Calculated properties

[HSE06 on r²SCAN+rVV10 geometries] Ga-site B paired with Ga-site Sc at the (10-10) 180° domain boundary in GaN (wurtzite), the zigzag inversion boundary IDB*, charge 0, defect at (0.333, 0.667, 0) and (-0.667, -0.333, 0) of the non-polar parent's cell, one defect per 99 Å² of wall (remark: not checked against measurements): defect–domain-wall binding energy (positive = attractive) = 0.270 eV, absolute domain-to-domain energy difference of the defect = 0.000 eV
[PBE0-D3(BJ)] the gas-phase reaction Hacac → CH3CCC(CH3)O + H2O, Hacac: acetylacetone (enol) (remark: the same calculation in ωB97M-V missed its lab check on main-group barriers): Eyring activation enthalpy at 298 K (single step) = 372.5 kJ/mol, transition-state entropy relative to reactants at 298 K and 1 bar, one step = 14 J/(mol K)
[rev-vdW-DF2] NH2NH(ads) → NH2(ads) + NH(ads) on Mo(110): dTS(N–N) of the breaking bond = 1.90 Å, magnitude of the imaginary frequency at the transition state in the rigid-slab approximation = 514 cm-1, Q_ads^TS (Bader, net) = -0.80 e, ΔE_ZPE‡ for the forward reaction = -0.12 eV
[hybrid DFT (HSE06)] monoclinic zirconium oxide, W_i defect, with the pure elements as reservoirs (remark: a lower state may be missing; a hybrid suits this metal reservoir poorly; not checked against measurements): defect formation energy E^f for a mid-gap Fermi level = 3.32 eV, energetically most favorable charge state, Fermi level halfway between VBM and CBM = 3 e, formation energy at the VBM for charge state +5 = -9.14 eV, formation energy at the VBM for charge state +4 = -6.95 eV, formation energy at the VBM for charge state +3 = -4.58 eV, formation energy at the VBM for charge state +2 = -1.37 eV